DFT results

Compound; Case; Functional; Remark; ΔE(free molecule + empty glass → pre-reaction complex) [eV]
CaMgSi2O6 with an amorphous structure; reaction Mg-O + NH3 → Mg-NH2 + H-O of one molecule with one Mg-O bond, low-product bond of 1.97 Å, the attacked Mg in 4-fold O coordination, the leaving O linked to 1 Si and 2 Mg at 112° and 125° to the bond; r²SCAN on r²SCAN+rVV10 geometries; "not checked against measurements; a learned potential made the glass; other bonds change too; the search is unsure in glasses with a metal"; -0.20